When SrAlPuO6 (P-31c) is calculated with r2SCAN, the me* (∥ ab) is 11 m_e and the effective mass of electrons along the crystallographic c axis is 45 m_e.
When KNiNpS3 (Cmcm, no. 63) is calculated with r2SCAN, the electron effective mass along [100] is 3.3 m_e and the effective mass of electrons along the crystallographic c axis is 26 m_e.